First-principles data

| Crystal | Symmetry | Case | Method | Remark | Result |
|---|---|---|---|---|---|
| YLaS₄ | P2₁, #4 | (100) facet, atoms: as cut, against: TiO2 | r2SCAN+rVV10 | - | E_vac − E_VBM (semilocal DFT) 5.22 eV; electron affinity at the semilocal level 4.59 eV; barrier for electrons from rutile TiO2 without a hybrid 0.75 eV; barrier for holes from rutile TiO2 without a hybrid -2.34 eV; limiting barrier from rutile TiO2 without a hybrid -2.34 eV |
| NaCu3Zn2Sn2Se8 | P-4 | (102) surface, against: TiO2 | r2SCAN+rVV10 | from the mean of two faces 0.3 eV apart; a learned potential puts a cut that couldn't be used 0.07 J/m² lower | E_vac − E_VBM (semilocal DFT) 5.14 eV; electron affinity at the semilocal level 4.80 eV |
| TaNiYCaO₆ | P2₁, #4 | (001) facet, against: GaAs | r2SCAN+U | from the mean of two faces 1.5 eV apart; about 1.6 eV more on a face of like energy | E_vac − E_VBM (semilocal DFT) 5.46 eV; electron affinity at the semilocal level 1.40 eV |
| YAgCs₂Cl₆ | Fm-3m, #225 | (110) facet, against: InP | r2SCAN+rVV10 | about 1.4 eV less on a face of like energy | E_vac − E_VBM (semilocal DFT) 6.76 eV; electron affinity at the semilocal level 2.31 eV |
| ZnThAsN | P4/nmm, #129 | (102) facet, against: TiO2 | r2SCAN+rVV10 | - | E_vac − E_VBM (semilocal DFT) 4.06 eV; electron affinity at the semilocal level 3.48 eV |
| HfAg₂Cl₆ | R-3, #148 | (0001) facet | r2SCAN+rVV10 | - | E_vac − E_VBM (semilocal DFT) 7.45 eV; electron affinity at the semilocal level 3.96 eV |
| SiC₃ | I-42d, #122 | (102) facet | r2SCAN+rVV10 | a learned potential puts a cut that couldn't be used 0.67 J/m² lower | E_vac − E_VBM (semilocal DFT) 5.96 eV; electron affinity at the semilocal level 4.32 eV |
| WTi₄O₁₁ | P2₁/m, #11 | (100) facet | r2SCAN+rVV10 | - | E_vac − E_VBM (semilocal DFT) 9.11 eV; electron affinity at the semilocal level 7.27 eV |
| LiMgInTe3 | C2221 | (130) surface, against: water | r2SCAN+rVV10 | - | E_vac − E_VBM (semilocal DFT) 5.88 eV; electron affinity at the semilocal level 3.68 eV |
| AlGe₂AsO₈ | C2/c, #15 | (110) facet | r2SCAN+rVV10 | - | E_vac − E_VBM (semilocal DFT) 8.36 eV; electron affinity at the semilocal level 5.47 eV |
| n = 2 Ruddlesden–Popper Ti₂Sr₃O₇ | - | (001) facet | r2SCAN meta-GGA | - | E_vac − E_VBM (semilocal DFT) 3.96 eV; electron affinity at the semilocal level 1.61 eV |
| calcite-type AlBO₃ | - | (10-14) facet | r2SCAN+rVV10 | - | E_vac − E_VBM (semilocal DFT) 8.34 eV; electron affinity at the semilocal level 1.51 eV |
| ReZn₂As₃O₁₃ | P-3, #147 | (0001) facet | r2SCAN+rVV10 | - | E_vac − E_VBM (semilocal DFT) 9.35 eV; electron affinity at the semilocal level 6.55 eV |
| Ga3AlO6 | Pna21 | (010) surface | r2SCAN+rVV10 | about 0.5 eV less on a face of like energy | E_vac − E_VBM (semilocal DFT) 8.19 eV; electron affinity at the semilocal level 4.56 eV |
| HfCs₂I₆ | Fm-3m, #225 | (111) facet, against: water | r2SCAN+rVV10 | about 0.5 eV more on a face of like energy | E_vac − E_VBM (semilocal DFT) 5.75 eV; electron affinity at the semilocal level 3.34 eV |
| Ca₂P₂O₇ | C2/c, #15 | (11-1) facet | r2SCAN+rVV10 | - | E_vac − E_VBM (semilocal DFT) 6.69 eV; electron affinity at the semilocal level 0.67 eV |
| ReO₆As | P-1, #2 | (001) facet | r2SCAN+rVV10 | - | E_vac − E_VBM (semilocal DFT) 8.84 eV; electron affinity at the semilocal level 5.73 eV |
| Li3V4O12 | P-1 | (01-5) surface | r2SCAN+rVV10 | about 0.6 eV more on a face of like energy; a learned potential puts a cut that couldn't be used 0.10 J/m² lower | E_vac − E_VBM (semilocal DFT) 6.63 eV; electron affinity at the semilocal level 5.36 eV |
| V₂HgO₆ | C2/m, #12 | (201) facet | r2SCAN+rVV10 | - | E_vac − E_VBM (semilocal DFT) 7.71 eV; electron affinity at the semilocal level 5.40 eV |
| Sc₂CaO₄ | Pnma, #62 | (010) facet | r2SCAN meta-GGA | - | E_vac − E_VBM (semilocal DFT) 5.26 eV; electron affinity at the semilocal level 1.23 eV |
| ordered Ge₀.₂₅Si₀.₇₅C | Pmn2₁, #31 | (010) facet, against: water | r2SCAN+rVV10 | - | E_vac − E_VBM (semilocal DFT) 5.69 eV; electron affinity at the semilocal level 3.04 eV |
| AgCsS | P4/nmm, #129 | (001) facet | r2SCAN+rVV10 | - | E_vac − E_VBM (semilocal DFT) 1.59 eV; electron affinity at the semilocal level 0.18 eV |
| SnTeO₄F₂ | P2₁/c, #14 | (100) facet | r2SCAN+rVV10 | about 2.7 eV less on a face of like energy | E_vac − E_VBM (semilocal DFT) 9.75 eV; electron affinity at the semilocal level 8.11 eV |
| TaNiNdCaO₆ | Pc, #7 | (010) facet, against: GaAs | r2SCAN+U | 4f levels left out | E_vac − E_VBM (semilocal DFT) 6.60 eV; electron affinity at the semilocal level 2.55 eV |
| Y2AlO4Cl | Pbcm | (100) surface | r2SCAN+rVV10 | - | E_vac − E_VBM (semilocal DFT) 6.99 eV; electron affinity at the semilocal level 1.91 eV |
| LiAlC₂O₆ | R-3, #148 | (0001) facet | r2SCAN+rVV10 | - | E_vac − E_VBM (semilocal DFT) 6.56 eV; electron affinity at the semilocal level 1.09 eV |
| ReVZrO₈ | P2₁, #4 | (001) facet | r2SCAN+rVV10 | - | E_vac − E_VBM (semilocal DFT) 8.96 eV; electron affinity at the semilocal level 6.86 eV |
| Sr₂SiO₄ | Pnma, #62 | (001) facet | r2SCAN meta-GGA | from the mean of two faces 0.4 eV apart; about 1.9 eV more on a face of like energy | E_vac − E_VBM (semilocal DFT) 4.50 eV; electron affinity at the semilocal level 0.40 eV |
| ordered Hg₀.₅Cd₀.₅O | C2/m, #12 | (11-1) facet | r2SCAN+rVV10 | - | E_vac − E_VBM (semilocal DFT) 5.40 eV; electron affinity at the semilocal level 4.29 eV |
| Rb3TeF | Pm-3m | (110) surface, atoms: as cut | r2SCAN+rVV10 | - | E_vac − E_VBM (semilocal DFT) 2.04 eV; electron affinity at the semilocal level -0.81 eV |
| RbBa2PCl2 | P-3m1 | (0001) surface | r2SCAN+rVV10 | - | E_vac − E_VBM (semilocal DFT) 0.79 eV; electron affinity at the semilocal level -0.81 eV |
| Cd₂CoB₂F₁₄ | P-3, #147 | (0001) facet | r2SCAN+rVV10 | - | E_vac − E_VBM (semilocal DFT) 10.53 eV; electron affinity at the semilocal level 9.59 eV |